a-Al2O3 functionalized with OH at 7.2 groups/nm², C atom (bonded to 2 H, C and P) of intact adsorbed BuPO3H2, surface coverage 0.45 nm⁻² by PBEsol ΔSCF on r2SCAN+rVV10 geometries (remark: its lab check passed, but had no case like this; one small patch, and a learned potential made the glass; the surface is metastable, as it has a lower form) => core-level C 1s binding energy (from the vacuum level of the adsorbate-free surface, calibrated to one measured line) 290.71 eV
a-InGaZnO (In:Ga:Zn = 4:1:1), O atom (bonded to 2 In and 1 Ga; 2.96 Å from the defect) at an O vacancy holding one H (charge +1; as H on metal; the missing O was bonded to 3 In and 1 Zn; nearest metals In at 2.2 Å, In at 2.3 Å, Zn at 2.5 Å, In at 2.6 Å and Ga at 3.3 Å) by HSE06 on r2SCAN geometries (remark: such values missed their lab check; a learned potential made the glass) => quadrupole coupling C_Q of ¹⁷O 3.85 MHz
aqueous H2O2 oxidation, with HCl participating, of the Ge–Si bond in a cluster mimicking SiGe (Ge(OH)3-SiH3), nonconcerted oxidation, 3 additional explicit H₂O, 1 M preformed etchant complex by PBE0-D3(BJ)/SMD//B3LYP-D4 (remark: this method missed its lab check) => Gibbs energy of the product complex relative to the separated reactants (25 °C) -425.9 kJ/mol
oxygen vacancy (V_O) in amorphous indium tungsten oxide with In:W = 14:1, site-averaged (6 sites, 3 In per O site), EF = CBM, vs ½O2 by HSE06 hybrid DFT (remark: a learned potential made the glass; not checked against measurements; single trapped electrons weren't searched, and may be lower in hybrids) => formation energy (charge +2) 2.13 eV